Within HSE06, Ba2SrCaTe4 in I4/mmm (remark: doubtful: it includes the strain energy of another functional's geometry) is found to have an energy of mixing ΔE_mix (reference states: BaSrTe₂ and BaCaTe₂, both in space group P4/mmm) of -1.096 meV per atom.